Simulation summary

orthorhombic TiNiGe2 (space group Pmn21) by PBEsol -> density of states within about 0.2 eV of the Fermi energy 0.414 states/eV per atom
trigonal BeZn3S3Se (space group P3m1) by PET-OMat-S (machine-learned potential) -> volume per atom 19.6 Å³ per atom
WGe (space group P213), (001) surface, 12.5 Å film by PBE -> surface energy σ 1.69 J/m2
PbSnI6 (space group R3), sheet, 2 layers by rev-vdW-DF2 -> theoretical Eg (direct) 0.711 eV
monoclinic Co2Al5 (space group C2/m) by LDA -> cell parameter a 11.65 Å, b 2.667 Å, c-axis lattice parameter 6.222 Å, volumetric mass density 4.551 g/cm3, mean distance to the closest neighbouring atom 2.451 Å, cell angle beta (conventional cell) 107.3 degrees; vs measured: Co2Al5 (P63/mmc): density 4.329 g/cm³ (X-ray)
rhombohedral ZrNbC2 (space group R-3m) by r2SCAN -> cell parameter a 3.241 Å, c-axis lattice parameter 15.94 Å, volumetric mass density 7.153 g/cm3, mean distance to the closest neighbouring atom 2.277 Å, min. internuclear distance 2.259 Å
trigonal ordered HfSe0.5S1.5 (space group P-3m1) by PBE+D3(BJ) -> volume per atom 22.4 Å³ per atom
monoclinic GaAl5N3P3 (space group Cm), Sc_Al defect (site 1 of 5), sublattice concentration 1/15 by SCAN (remark: doubtful: it includes the strain energy of another functional's geometry) -> ΔE_sub -1.12 eV
HfMo (space group Cmmm) by PBE -> density of states within about 0.2 eV of the Fermi energy 1.066 states/eV per atom, average vF 5.286 10⁵ m/s
orthorhombic In4Se3 (space group Pnnm) by SevenNet-0 (machine-learned potential) (remark: doubtful: it relaxed to a cell whose proportions differ from the given one's by over 8%) -> heat of formation -0.44 eV atom⁻¹
AlB2-type ScB2 (space group P6/mmm), (11-20) surface, 10.9 Å film by PBEsol -> density of states within about 0.2 eV of the Fermi energy 0.378 states/eV per atom
monoclinic SnGeSi10 (space group Cm) by PBE -> avg. distance from Ge to its 4 NNs 2.435 Å, avg. distance from Sn to its 4 NNs 2.574 Å